Calculated properties

dried amorphous SiO2, with strained, exposed Si and 1.4 free OH per nm², reaction O-H* + WF6 → O-WF5* + HF (first ligand exchange), cell area 1.45 nm²
functional: HSE06-D3(BJ)//r²SCAN+rVV10 with a ωB97M-V cluster correction
remark: not checked against measurements; may bind too strongly, as part of the slab is held; one patch of a glass that a learned potential made
reactant adsorption energy (negative if bound): -0.55 eV

MoSi<sub>2</sub> (I4/mmm, #139), H interstitial (H<sub>i</sub>), energetically preferred site, H with 2 Si and 2 Mo neighbors, referenced to H<sub>2</sub> gas
functional: r²SCAN+rVV10 on rescaled r²SCAN geometries
remark: not checked against measurements
heat of solution without zero-point correction: 1.20 eV
heat of solution with the ZPE correction calculated in r2SCAN: 1.28 eV

monoclinic Ga<sub>2</sub>O<sub>3</sub>, Br at the O position (Br<sub>O</sub>), 3-fold O site (2 Ga_oct neighbors), q = +1, no phonon-carrier scattering, isotropic average
functional: PBEsol (partly with r²SCAN force constants) + T-matrix and Boltzmann transport
remark: the same calculation in r2SCAN missed its lab check on dopants that give free carriers; the defect's scattering is probably a little low
defect concentration giving Δκ<sub>L</sub>/κ<sub>L</sub>,0 = −10% at 300 K: 4.3e+19 cm^-3
defect concentration giving Δκ<sub>L</sub>/κ<sub>L</sub>,0 = −50% at 300 K: 7.8e+20 cm^-3

WO<sub>3</sub> (P2<sub>1</sub>/c, #14), Sb at the W position (Sb<sub>W</sub>)
functional: hybrid DFT (HSE06)
remark: the host's gap is unsure; not checked against measurements
double acceptor level (−/2−) below E<sub>c</sub>: 0.36 eV

SiCl4 adsorbed on Si-terminated TaSi2(10-12) precovered with 7.9 Cl per nm², 1.53 nm² cell
functional: rev-vdW-DF2
remark: the surface itself rearranges; the layer rearranges into a lower form than its reference; may include a further rebuilding of the surface
net adsorbate charge (Bader partitioning of the electron density): 0.01 e
ΔΦ<sub>ads</sub>: -0.05 eV
highest harmonic vibrational frequency of the adsorbate: 593 1/cm

Si<sub>2</sub>CN<sub>4</sub> (Aea2, #41), Ar interstitial (Ar<sub>i</sub>)
functional: hybrid DFT (HSE06)
remark: the carriers may be the host's own; a lower state may be missing; a charge may not be stable; this method missed its lab check
lowest stable net charge: -4 e

amorphous phase of In-Ga-Zn-O with 5:1:6 cation stoichiometry, Zn atom (bonded to 4 O; 3.60 Å from the defect) at interstitial H (charge +1; as a hydroxyl; nearest metals Ga at 2.6 Å, In at 2.7 Å, In at 2.8 Å, In at 2.9 Å and Zn at 3.3 Å)
functional: DFT (r2SCAN)
remark: such values missed their lab check; a learned potential made the glass
C_Q (e²qQ/h) of ⁶⁷Zn: -24.7 MHz
asymmetry parameter of the nuclear quadrupole interaction: 0.28

CsCl-type IrAl(110) / N-terminated rock-salt TaN(111) (7 atomic planes) / CsCl-type IrAl(110) junction, stack listed bottom to top, 8:12:8 surface unit cells, maximum strain 3.2%, twist between close-packed rows of successive crystals 7° then 7°
functional: RPBE
remark: the same calculation in r2SCAN missed its lab check; an idealized interface; a layer is distorted or partly rebuilt; counted to the lower form of the bare face
W<sub>adh</sub> (lower IrAl/TaN interface): 1.01 J m-2
work of adhesion, TaN and upper IrAl: 0.84 J m-2

θ-Al2O3 (C2/m), Hf on Al's site next to Si on Al's site, charge -1, spin 1/2, on the Al site with 4 O at a mean 1.77 Å and the Al site with 6 O at a mean 1.93 Å, about Cs symmetry, nucleus: Si with 4 O at 1.68 to 2.11 Å, part of the defect, 2.63 Å from the atom with the most spin
functional: DD-PBE0 on HSE06 geometries
remark: the isotropic part lacks core polarization
²⁹Si isotropic hyperfine coupling constant: -13.8 MHz
²⁹Si anisotropic hyperfine parameter b (with A∥ = a + 2b): -0.98 MHz

amorphous indium-gallium oxide (2:1 In:Ga), O atom (bonded to 1 In and 2 Ga; to 2 In and 2 Ga without the defect; 2.52 Å from the defect) at an O vacancy (charge +2; the missing O was bonded to 3 Ga; nearest metals Ga at 2.2 Å, Ga at 2.5 Å, Ga at 2.6 Å, Ga at 2.8 Å and Ga at 3.1 Å)
functional: DFT (r2SCAN)
remark: not checked against measurements; a learned potential made the glass; the structure isn't a minimum in HSE06; without the cell's charged background, about 0.2 eV higher per unit of positive charge; with the core hole its sign may differ
initial-state O 1s core-level shift (CLS) from the mean O binding energy in the defect-free film: 0.69 eV
ΔE<sub>B</sub>(O 1s, initial state) with respect to the same site in the defect-free cell: -0.16 eV

hexagonal GaN, Fe–Ca complex (Fe<sub>Ga</sub>–Ca<sub>Ga</sub>), charge -1, spin 5/2, about Cs symmetry, nucleus: Ga with 4 N at 1.90 to 1.96 Å, 3.21 Å from the atom with the most spin, mean of 2 alike
functional: PBEsol on HSE06 geometries
⁶⁹Ga quadrupolar coupling constant C<sub>Q</sub>: -8.86 MHz
net spin within the atom's Voronoi cell: 0.022 electrons

gaseous SbCl2(NiPr2), name: dichloro(diisopropylamido)antimony
functional: PBE0-D3(BJ)//ωB97X-D3(BJ)
remark: not checked against measurements
vertical ionization energy: 8.09 eV
EA_ad: 1.40 eV
vertical detachment energy of the anion: 3.05 eV